{"formula": "Zn₃MgSeTe₃(010) slab", "sg": "No. 8", "case": "film thickness 4.3 Å", "xc": "HSE06", "calculated E_g (direct) [eV]": 3.579}
{"formula": "Zr2Co3Si4", "sg": "Cmce", "case": "(110) surface, 7.2 Å film", "xc": "HSE12", "electronic density of states near the Fermi level (within about 0.2 eV) [states/eV per atom]": 0.306}
{"formula": "SnSi₁₁", "sg": "No. 21", "case": "neutral V_Sn, supercell of 48 atoms", "xc": "TASK", "remark": "doubtful", "net μ_spin per cell [μB]": 0.248, "maximum local spin moment [μB]": 0.040}
{"formula": "Zn4STe3", "sg": "I-42m", "case": "(100) surface, 14.7 Å film", "xc": "HSE12s", "electron affinity (EA) [eV]": 3.44}
{"formula": "IrRu₃", "sg": "No. 194", "case": "Fe_Ru, 1-in-18 replacement", "xc": "r²SCAN", "lattice parameter a [Å]": 5.417, "c [Å]": 4.285, "doped-site bond distance d_avg, averaged over the 12 nearest neighbours [Å]": 2.676, "atomic volume change ΔΩ/Ω_0 [%]": -0.316}
{"formula": "Al₂Rh₃W(101) slab", "sg": "No. 123", "case": "film thickness 11.0 Å", "xc": "r²SCAN", "surface energy σ [J m-2]": 2.61}
{"formula": "MoFe2Al", "sg": "Fm-3m", "xc": "LDA", "remark": "not the ground state", "electronic density of states near the Fermi level (within about 0.2 eV) [states/eV per atom]": 1.074, "⟨v_F⟩ [10⁵ m/s]": 1.747, "DOS spin polarization near E_F [%]": 58.18, "maximum local spin moment [μB]": 0.366}
{"formula": "BaSrAl4O8", "sg": "P-31m", "case": "neutral Ba interstitial, 42-atom cell, from the pure elements", "xc": "r2SCAN+D3(BJ)-ATM", "energy of formation [eV]": 6.00}
{"formula": "PdPt₂(110) slab", "sg": "No. 139", "case": "film thickness 7.8 Å", "xc": "HSE06", "remark": "doubtful: it includes the strain energy of another functional's geometry", "surface energy σ [J m-2]": 1.82}
{"formula": "Al₂ZnAu₂La", "sg": "No. 12", "case": "Ga_Au, 1-in-8 replacement", "xc": "r²SCAN", "lattice parameter a [Å]": 7.604, "cell length b [Å]": 4.385, "c [Å]": 7.208, "atomic volume change ΔΩ/Ω_0 [%]": -0.564}
{"formula": "Ga₃In₅As₈", "sg": "No. 6", "case": "neutral V_Ga (site 1 of 3), supercell of 32 atoms", "xc": "LDA", "calculated highest occupied to lowest unoccupied eigenvalue gap [eV]": 0.000}
{"formula": "potassium manganese trichloride(010) slab", "sg": "No. 11", "case": "film thickness 7.8 Å", "xc": "r²SCAN", "remark": "not the ground state", "magnetization M [μB/atom]": 1.00}
{"formula": "Cu₆PdPt₅(001) slab", "sg": "No. 10", "case": "film thickness 6.5 Å", "xc": "PBEsol", "electronic density of states near the Fermi level (within about 0.2 eV) [states/eV per atom]": 1.004}
{"formula": "chromium tetraboride(001) slab", "sg": "No. 58", "case": "film thickness 7.1 Å", "xc": "PBEsol", "surface energy σ [J m-2]": 3.56}
{"formula": "Ge₆TeSe₂S₃", "sg": "No. 1", "xc": "PBEsol+SOC", "remark": "doubtful: it includes the strain energy of another functional's geometry", "mixing energy relative to Ge₆TeSe₅ and Ge₆TeS₅ in the Cm structure [meV atom⁻¹]": 4.694}
{"formula": "BiAgSrBa(110) slab", "sg": "No. 216", "case": "film thickness 8.6 Å", "xc": "LDA", "remark": "doubtful", "electron work function [eV]": 2.73}
{"formula": "Pd₃RhCa₂Ge₄", "sg": "No. 115", "case": "neutral V_Ca, 40 atoms per supercell, pure elements as reference", "xc": "r²SCAN", "energy of formation [eV]": 3.31}
{"formula": "AlGa₂N₂As", "sg": "No. 156", "xc": "HSE06", "electronic density of states near the Fermi level (within about 0.4 eV) [states/eV per atom]": 0.077, "Hill shear modulus [GPa]": 63.90, "Hill-averaged Young's modulus [GPa]": 164.9, "second-order elastic constant C11 [GPa]": 212.9, "second-order elastic constant C12 [GPa]": 93.72, "second-order elastic constant C13 [GPa]": 76.13}
{"formula": "Pd₁₀Mn(001) slab", "sg": "No. 12", "case": "film thickness 11.8 Å", "xc": "r²SCAN", "electron work function [eV]": 4.69}
{"formula": "Li₂NaSb", "sg": "No. 225", "case": "neutral Na_Li, 32 atoms per supercell, pure elements as reference", "xc": "PBEsol+D3(BJ)", "remark": "doubtful: it includes the strain energy of another functional's geometry", "energy of formation [eV]": 0.41}
{"formula": "Cu₃Ni₃Ti₂(10-10) slab", "sg": "No. 155", "case": "film thickness 7.8 Å", "xc": "LDA", "calculated band gap [eV]": 0.00}
{"formula": "PdF4", "sg": "I41md", "xc": "HSE06", "calculated widest band gap in the vicinity of the Fermi level [eV]": 3.088, "calculated highest occupied to lowest unoccupied eigenvalue gap [eV]": 3.088}
{"formula": "YLaLi₂Te₄", "sg": "No. 10", "case": "Na_Li (site 2 of 2), 1-in-8 replacement", "xc": "LDA", "remark": "doubtful: it includes the strain energy of another functional's geometry", "energy of substitution [eV]": 0.14}
{"formula": "La8Ir5Ni", "sg": "I-4", "xc": "PBEsol", "electronic density of states near the Fermi level (within about 0.4 eV) [states/eV per atom]": 0.532}